Computed values

ScMg3Pd2 (Fd-3m)
functional: r²SCAN
mean Sc Bader volume: 11.0 Å^3
mean Mg Bader volume: 8.5 Å^3
mean Pd Bader volume: 38.8 Å^3

trivanadium pentoxide (V3O5) (P-1)
functional: r2SCAN+U
mean V Bader volume: 7.7 Å^3
mean O Bader volume: 11.9 Å^3

V5Mo3 (P4/mmm)
functional: r²SCAN
mean V Bader volume: 11.6 Å^3
mean Mo Bader volume: 18.0 Å^3

RbSbS6 (P2_1/c)
functional: r2SCAN+rVV10
mean Rb Bader volume: 29.5 Å^3
mean Sb Bader volume: 25.0 Å^3
mean S Bader volume: 27.5 Å^3

C14H14CuIN2O2 (Pc)
functional: r2SCAN+rVV10
mean N Bader volume: 13.4 Å^3
mean H Bader volume: 6.3 Å^3
mean Cu Bader volume: 14.9 Å^3
mean C Bader volume: 10.0 Å^3
mean O Bader volume: 18.4 Å^3
mean I Bader volume: 46.4 Å^3

Sc6Rh5 (Immm)
functional: r²SCAN
mean Sc Bader volume: 11.1 Å^3
mean Rh Bader volume: 25.9 Å^3

C6H6O2S (P2_1/c)
functional: r2SCAN+rVV10
mean C Bader volume: 9.7 Å^3
mean H Bader volume: 5.4 Å^3
mean O Bader volume: 14.8 Å^3
mean S Bader volume: 30.5 Å^3

Ag2CuMgF6 (P21/c)
functional: r2SCAN+U
mean Ag Bader volume: 17.7 Å^3
mean Cu Bader volume: 8.4 Å^3
mean Mg Bader volume: 4.4 Å^3
mean F Bader volume: 12.1 Å^3